Calculated properties

BaAu₂Si₂ (Fddd)
functional: r²SCAN
mean imaginary part of the interband dielectric function from 800 to 2500 nm: 30

Ca₅LaPd₆ (Cmmm)
functional: r²SCAN
mean imaginary part of the interband dielectric function from 800 to 2500 nm: 37

La₄RuCl₅ (C2/m)
functional: r2SCAN+rVV10
mean imaginary part of the interband dielectric function from 800 to 2500 nm: 4.3

BaCaGa₂Si₂ (P6₃/mmc)
functional: r²SCAN
mean imaginary part of the interband dielectric function from 800 to 2500 nm: 9.8

HfZrSbAs (P3̄m1)
functional: r²SCAN
mean imaginary part of the interband dielectric function from 800 to 2500 nm: 34

CrCo₂GaC (P4/mmm)
functional: r²SCAN
mean imaginary part of the interband dielectric function from 800 to 2500 nm: 21

Pd₉Ga₂Bi (P4/mmm)
functional: r²SCAN
mean imaginary part of the interband dielectric function from 800 to 2500 nm: 41

NiPtAu (I4mm)
functional: r²SCAN
mean imaginary part of the interband dielectric function from 800 to 2500 nm: 69

Sr2Au2Ge3 (Cmcm)
functional: r²SCAN
mean imaginary part of the interband dielectric function from 800 to 2500 nm: 17

Sr2RhZn3Sn4 (P-4m2)
functional: r²SCAN
mean imaginary part of the interband dielectric function from 800 to 2500 nm: 30

Li₈Nd₇Ge₁₀ (Cmmm)
functional: r²SCAN
mean imaginary part of the interband dielectric function from 800 to 2500 nm: 20

CoRh₃Ga₂ (P4/mmm)
functional: r²SCAN
mean imaginary part of the interband dielectric function from 800 to 2500 nm: 26

Hf₄PN₃ (P6₃/mmc)
functional: r²SCAN
mean imaginary part of the interband dielectric function from 800 to 2500 nm: 59

MgAu₈Al₂ (C2/m)
functional: r²SCAN
mean imaginary part of the interband dielectric function from 800 to 2500 nm: 55

Ni₂RhIr₂ (P3̄m1)
functional: r²SCAN
mean imaginary part of the interband dielectric function from 800 to 2500 nm: 88

AuS (C2/c)
functional: r²SCAN
mean imaginary part of the interband dielectric function from 800 to 2500 nm: 11

MgZr₄Ru₅ (P4/mmm)
functional: r²SCAN
mean imaginary part of the interband dielectric function from 800 to 2500 nm: 21

Sc8As4S3 (C2/m)
functional: r²SCAN
mean imaginary part of the interband dielectric function from 800 to 2500 nm: 18

ScHf₃Pt₄ (Pm)
functional: r²SCAN
mean imaginary part of the interband dielectric function from 800 to 2500 nm: 31

BaCaZn₁₇ (R3m)
functional: r²SCAN
mean imaginary part of the interband dielectric function from 800 to 2500 nm: 59

La₂YAg₂Al₇ (R3̄m)
functional: r²SCAN
mean imaginary part of the interband dielectric function from 800 to 2500 nm: 38

ordered Hf₀.₅Ti₀.₅As (P6₃mc)
functional: r²SCAN
mean imaginary part of the interband dielectric function from 800 to 2500 nm: 37

Ta₁₀Ga₆N (P3̄1m)
functional: r²SCAN
mean imaginary part of the interband dielectric function from 800 to 2500 nm: 34

Ti₄MnIr₃ (I4/mmm)
functional: r²SCAN
mean imaginary part of the interband dielectric function from 800 to 2500 nm: 31